First-principles data

AlHCp adsorbed on Al/Ru-terminated RuAl(110) | rev-vdW-DF2 (remark: an adsorbate's ring lies on the surface, and has nearly left its metal; some starts fell apart, so it may be short-lived) | Al-H bond length within the adsorbate 1.95 Å